{"compound": "ordered inverse spinel Zn2TiO4(103)", "method": "r²SCAN", "surface energy [J m⁻²]": 1.25}
{"compound": "Sc2SbS", "space_group": "Pnma", "system": "(111) surface", "method": "r²SCAN", "surface energy [J m⁻²]": 0.93}
{"compound": "rhombohedral LaAgO2", "space_group": "No. 166", "method": "r²SCAN", "lattice thermal conductivity along the a axis at 300 K from the Boltzmann transport equation with r2SCAN [W/m-K]": 7.95, "phonon thermal conductivity along b at 300 K from r²SCAN Boltzmann transport calculations [W/m-K]": 7.95, "c-axis lattice thermal conductivity at 300 K from the Boltzmann transport equation with r2SCAN [W/m-K]": 9.46, "MFP below which phonons contribute 50% of κ_lat at 300 K (r²SCAN, BTE) [nm]": 40.0, "Tr(κL)/3 of the isotopically pure material at 300 K (BTE, r2SCAN functional) [W/m-K]": 8.49, "fractional four-phonon contribution to the inverse lifetime of heat-carrying phonons at 300 K from Boltzmann transport theory at the r2SCAN level [%]": 13.3}
{"compound": "rhombohedral Al3O3N(11-20)", "space_group": "No. 166", "method": "r²SCAN", "surface energy [J m⁻²]": 2.48}
{"compound": "parkerite-type Ni3Bi2Se2", "method": "r2SCAN+rVV10, from the Fermi surface", "mean free-carrier plasma frequency ωpl [eV]": 3.60}
{"compound": "rhombohedral Pd12Te", "space_group": "No. 148", "method": "GGA-PBEsol", "volumetric mass density [g/cc]": 12.00, "signed distance to the hull of all other phases (positive above) [meV per atom]": -6, "density of states at the Fermi energy [per eV per atom]": 1.45}
{"compound": "trigonal Y2O2(CN2)", "space_group": "No. 164", "method": "r²SCAN", "computed Eg [eV]": 4.37}
{"compound": "tetragonal Cu2CdO4", "space_group": "No. 88", "method": "r²SCAN", "net magnetization [Bohr magnetons per atom]": 0.00}
{"compound": "rhombohedral Al3O3(PO4)", "space_group": "No. 160", "method": "HSE", "highest zone-centre vibrational wavenumber from HSE06, excluding the LO shift [1/cm]": 1206, "Raman scattering efficiency of the strongest peak in the 150–450 cm⁻¹ range (HSE06) [10⁻⁹ per cm and steradian]": 4.7, "HSE06-calculated total Raman efficiency S_tot in the 150–450 cm⁻¹ window without LO lines [10⁻⁹ per cm and steradian]": 15.9, "HSE06 peak area of the strongest Raman mode in the 150–450 cm⁻¹ region, normalized to the area of the entire spectrum [%]": 13}
{"compound": "monoclinic Li3Al2CrO6", "space_group": "No. 12", "method": "Boltzmann equation in r2SCAN+U", "wave-like tunneling fraction of the lattice thermal conductivity at 300 K from the Boltzmann transport equation with r2SCAN+U [%]": 5.70, "average frequency-normalised phonon broadening at 300 K from r2SCAN+U Boltzmann transport calculations [%]": 1.64}
{"compound": "tetragonal HgZnS2", "space_group": "No. 115", "method": "HSE06+D3", "computed Eg [eV]": 1.64}
{"compound": "rhombohedral Ba2Ni2I", "space_group": "No. 166", "method": "r²SCAN", "mean atomic volume [Å³ per atom]": 30.4}
{"compound": "orthorhombic TaMoB2", "space_group": "No. 38", "method": "r²SCAN", "volumetric mass density [g/cc]": 11.53, "signed distance to the hull of all other phases (positive above) [meV per atom]": -5, "atomization energy per atom [eV atom⁻¹]": 7.20, "density of states at the Fermi energy [per eV per atom]": 0.37}
{"compound": "rhombohedral Y2Ni3Ir(11-26)", "space_group": "No. 166", "system": "non-spin-polarized", "method": "GGA-PBEsol", "surface energy [J m⁻²]": 1.93}
{"compound": "tetragonal Ba4TiNb9O18", "space_group": "No. 123", "method": "r²SCAN", "formation enthalpy [eV atom⁻¹]": -2.85}
{"compound": "orthorhombic ZnSiN2", "space_group": "No. 26", "method": "r²SCAN", "net magnetization [Bohr magnetons per atom]": 0.00}